Calculated properties

## amorphous In-Ga-Zn oxide (In:Ga:Zn = 2:3:1), O atom (of a hydroxyl; neighbours Ga at 2.01 Å (which has 5 O), In at 2.18 Å (6 O), In at 2.38 Å (6 O); H at 0.972 Å; 0.97 Å from the defect) at interstitial H (charge +1; as a hydroxyl; nearest metals Ga at 2.5 Å, In at 2.6 Å, In at 2.8 Å, In at 2.8 Å and In at 3.1 Å), 1 eV broadening, energy scale calibrated to ZnO's measured peak
LAK with a full core hole on r2SCAN geometries results
remark: such values missed their lab check; a learned potential made the glass
photon energy at which the O K-edge absorption cross section first reaches 0.25 Mb: 533.90 eV
intensity-weighted mean energy of the O K-edge absorption (528–548 eV): 539.47 eV
photon energy of the 1st of 2 absorption maxima at the oxygen K edge: 536.1 eV
energy position of oxygen K-edge XANES peak 2 of 2: 541.1 eV